Calculations on an O atom (bonded to 1 In and 2 Zn; 3.62 Å from the defect) at interstitial H (charge +1; as a hydroxyl; nearest metals Zn at 2.4 Å, Zn at 2.5 Å, Zn at 2.7 Å, In at 3.1 Å and Ga at 3.4 Å) in InGaZnO4 in a low-density amorphous state at 5.53 g/cm³ with HSE06 on r2SCAN geometries (remark: such values missed their lab check; a learned potential made the glass; includes a lasting rearrangement of the glass) yield a quadrupole coupling C_Q of ¹⁷O of 5.70 MHz.
Calculations on gaseous MoO2F⁺ (singlet, cation of: fluorodioxomolybdenum) with ωB97X-D3(BJ) yield a harmonic wavenumber (mode 1 of 6 in ascending order) of 224 cm-1, a harmonic wavenumber (mode 2 of 6 in ascending order) of 253 cm-1, a harmonic wavenumber (mode 3 of 6 in ascending order) of 415 cm-1, a harmonic wavenumber (mode 4 of 6 in ascending order) of 787 cm-1, a harmonic wavenumber (mode 5 of 6 in ascending order) of 1119 cm-1 and a harmonic wavenumber (mode 6 of 6 in ascending order) of 1165 cm-1.
With r²SCAN, we obtain for an In atom (neighbours O at 2.04, 2.07, 2.08 and 2.10 Å; nearest metal Zn at 3.10 Å; 2.45 Å from the defect) at an O vacancy (charge +1; the missing O was bonded to 2 In and 2 Zn; nearest metals Zn at 1.8 Å, Zn at 2.3 Å, In at 2.4 Å, In at 2.6 Å and Zn at 2.8 Å) in amorphous In-Zn-O with In:Zn = 1:3 (remark: not checked against measurements; a learned potential made the glass; it may ionize in a larger cell; this method's Ga and In couplings were 30 to 70% too small in two measured radicals; the isotropic part lacks core polarization; this form is never the stable one in HSE06) an isotropic ¹¹⁵In hyperfine coupling of 178 MHz, a principal ¹¹⁵In hyperfine value (smallest in size) of 175 MHz, a principal ¹¹⁵In hyperfine value (middle in size) of 175 MHz and a principal ¹¹⁵In hyperfine value (largest in size) of 185 MHz.
With rev-vdW-DF2, we obtain for Ge in place of one Sc atom 2.6 Å below the Al/Sc-terminated Al3Sc(111) surface (remark: this method missed its lab check on pure metals) a substitution energy (Ge taken from solid Ge, Sc returned to solid Sc) of 2.48 eV and a segregation energy (from the like site 4.9 Å deep, negative if this site is favored) of -0.49 eV.
With r2SCAN on r2SCAN+rVV10 geometries, we obtain for a C atom (in C4H11OSi; bonded to 3 H and Si; one of 2 alike) of the adsorbed product of the step O-H* + SiMe3(OEt) → O-SiMe2(OEt)* + CH4 on amorphous SiO2 with 4.1 OH per nm² (coverage 0.69 per nm²) (remark: one small patch, and a learned potential made the glass; the surface is metastable, as it has a lower form; the product may have lower forms) a Bader charge of C (ground state) of -0.76 e, a Bader charge of C (with the core hole, counting its charge) of -1.39 e, an adsorbate's gain of Bader electrons with the core hole (which overstates the charge transfer) of 0.08 and a range of the initial-state C 1s shifts over the like atoms (highest less lowest) of 0.07 eV.
Calculations on bulk InP (F-43m) in which 3.12% of the indium sites are occupied by tin (impurity density 6.1×10²⁰ cm⁻³) (ordered neutral dopants, r2SCAN+rVV10 lattice parameters of the pristine host, spin-orbit coupling neglected) with TASK on r2SCAN geometries (remark: not checked against measurements; its carriers are neither clearly free nor bound) yield a shift of the valence band edge on doping (aligned at the host's cores) of -0.027 eV, a spectral weight kept by the valence band edge of 100 %, a share of the valence band edge on Sn of 0.5 % and a spin splitting of the valence band edge (minority minus majority) of 0.014 eV.
With optB88-vdW//rev-vdW-DF2, we obtain for the reaction SiI2CH3* → SiICH3* + I* on Si-terminated C54-TiSi2(111) (remark: not checked against measurements) a reaction energy (each species adsorbed separately) of -0.16 eV.
With harmonic transition-state theory on rev-vdW-DF2, we obtain for the reaction Co(CH2CHCH2)(CO)2* → Co(CH2CHCH2)(CO)* + CO* on Co(0001) (remark: this method missed its lab check on barriers; the saddle has no imaginary mode on a rigid slab) a log10 of the forward rate constant in s⁻¹ (200 °C) of 10.7, a log10 of the forward rate constant in s⁻¹ (300 °C) of 11.2, a log10 of the forward rate constant in s⁻¹ (400 °C) of 11.6 and a log10 of the backward rate constant in s⁻¹ (300 °C, per site at unit coverages) of 10.2.
Calculations on O vacancy in the vicinity of the a-InGaZn4O7/a-Al2O3 interface (0.2 Å from interface 2 in a-InGaZn4O7, coordinated by 1 Al, 1 In and 1 Zn) with TASK (remark: one site in one model; a metastable level in HSE06; the glass itself may hold the carrier; the same calculation in HSE06 missed its lab check) yield a transition level above valence band of amorphous InGaZn4O7 (+1/0) of 1.66 eV.
With detailed balance with unit sticking on r2SCAN+rVV10//rev-vdW-DF2, we obtain for Si2H6(ads) on NiSi2(111) with Si termination (remark: the same calculation in rev-vdW-DF2 missed its lab check on binding energies) a log10 of the desorption rate constant in s⁻¹ (200 °C) of 11.9, a log10 of the desorption rate constant in s⁻¹ (300 °C) of 12.4 and a log10 of the desorption rate constant in s⁻¹ (400 °C) of 12.7.
Calculations on one Cr atom on free-standing graphene with a four-atom hole (one C and its three neighbours) with rev-vdW-DF2 on r2SCAN+rVV10 geometries (remark: the same calculation in r2SCAN+rVV10 missed its lab check) yield a binding energy (at its deepest site, against the free atom, positive if bound) of 3.10 eV and an energy relative to an adatom on the pristine sheet (at its deepest site) of -2.69 eV.
Calculations on a free-standing (011) slab of monoclinic (P21/c) ZrO2 with 8 cation layers (2 F in place of one O, substitution density 1 per 38 Å² on each surface) with one-shot HSE06 on r2SCAN+rVV10 orbitals and geometries (remark: not checked against measurements) yield a surface energy (mean of both faces, relative to the crystal and free HF and H2O at 0 K) of 0.15 J/m², an energy relative to the bulk monoclinic (P21/c) phase and free HF and H2O at 0 K of 43.1 meV per cation, an energy change from the bare film (per O replaced by 2 F, taking up HF and giving off H2O, negative if favorable) of -3.173 eV and a change in ionisation energy from the bare film (from the bulk band edge, mean of both faces) of 1.92 eV.
With r2SCAN on r2SCAN+rVV10 geometries, we obtain for an S atom (in F3S; bonded to 3 F, and to Ru of the surface) of reacted SF6 (split into F3S (on Ru), 2 × F (on Al and Ru) and F (on Al)) on bare RuAl (110) substrate (at a coverage of 1.00/nm²) (remark: other products may be lower) a Bader charge of S (ground state) of 1.90 e, a Bader charge of S (with the core hole, counting its charge) of 1.22 e and an adsorbate's gain of Bader electrons with the core hole (which overstates the charge transfer) of 1.09.
With RPBE//rev-vdW-DF2, we obtain for SiCl3CH3* → CH3* + SiCl3* over the Si-terminated (011) facet of RhSi (MnP-type structure, b < a < c) (remark: a structure isn't fully relaxed) an energy of the transition state relative to the gas-phase reactant of 1.95 eV.
Calculations on HN(CH3)2 adsorbed on Co/Si-terminated CoSi2(110) with rev-vdW-DF2 (remark: this method missed its lab check on binding energies) yield a harmonic free energy of adsorption at 10 Pa (200 °C) of 0.09 eV, a harmonic free energy of adsorption at 10 Pa (300 °C) of 0.35 eV and a harmonic free energy of adsorption at 10 Pa (400 °C) of 0.61 eV.
With PBE0-D3(BJ), we obtain for gaseous Ni(C2H4)(CO)3 a shortest Ni-C distance (centre to ligand) of 1.781 Å, a longest Ni-C distance (centre to ligand) of 2.130 Å, an intrinsic atomic orbital charge on the central Ni of 0.70 e and a Bader charge on the central Ni of 0.47 e.
Calculations on the gas-phase electron-impact dissociative ionization e + RuHF3 → RuHF2⁺ + F + 2e with PBE0-D3(BJ)//ωB97X-D3(BJ) (remark: not checked against measurements; a ground state's spin is unsure) yield a thermochemical threshold energy at 0 K of 13.57 eV.
Calculations on the surface ring cyclo[CH2CH2CH2CH2CH2CH2CHCH] on Si-terminated PtSi(011) (in the setting with b < a < c) with r2SCAN+rVV10//rev-vdW-DF2 (remark: the same calculation in rev-vdW-DF2 missed its lab check) yield an adsorption energy (negative if bound) of -2.23 eV and a formation energy (against CH4(g) and H2(g)) of 5.50 eV.
Calculations on the gas-phase reaction W(vinyl)F5 → WF5 + vinyl with r2SCAN-D4//PBE0-D3(BJ) (remark: not checked against measurements) yield a bond dissociation enthalpy at 298 K of 247.4 kJ/mol.
With harmonic transition-state theory on RPBE//rev-vdW-DF2, we obtain for the reaction Al(N(CH3)2)(CH3)* → Al(CH3)* + N(CH3)2* on Mo(111) a log10 of the forward rate constant in s⁻¹ (200 °C) of 10.1, a log10 of the forward rate constant in s⁻¹ (300 °C) of 10.7, a log10 of the forward rate constant in s⁻¹ (400 °C) of 11.1 and a log10 of the backward rate constant in s⁻¹ (300 °C, per site at unit coverages) of 11.4.
With HSE, we obtain for N on O's site next to N on O's site in alpha-Al2O3 (R-3c) (in its lowest form at each charge) (remark: not checked against measurements) a relaxation volume (charge +2, Fermi level at the valence band top) of 8.2 Å³ and a relaxation volume (charge +2, Fermi level at the conduction band bottom) of 24.7 Å³.
Calculations on the etch step *HfF5 + *O + HF(g) + HF(g) → *HfF5-F + *O-H + HF(g) (HF splitting its H-F bond over HfF5 and O, with a second HF as the proton's relay) on fluorinated monoclinic HfO2(-111), with 18.3 F per nm² (1.31 nm² cell) with r2SCAN+rVV10 (remark: not checked against measurements; other bonds change too; the product isn't quite the equation's; the surface is metastable, as it has a lower form) yield a reaction energy (from the separated reactants to the separated products) of 0.06 eV, a reaction energy (from the separated reactants to the adsorbed products, before desorption) of -0.47 eV and a desorption energy of the gaseous product of 0.53 eV.
With HISS, we obtain for interstitial Ta in 4H-SiC (P63mc) (net spin 0 μB at charge +3 and 1 μB at charge +2) (remark: such barriers missed their lab check, and real ones can be far lower) a Marcus capture barrier (electron capture at charge +3) of 1.68 eV, a classical capture barrier from the configuration-coordinate curves (hole capture at charge +2) of 0.67 eV and a Marcus capture barrier (hole capture at charge +2) of 0.43 eV.
Calculations on the gas-phase ligand exchange MoF6 + AlH(CH3)2 → MoHF5 + Al(CH3)2F with CCSD(T)//ωB97X-D3(BJ) (remark: not checked against measurements) yield a reaction enthalpy at 298 K of -88.7 kJ/mol.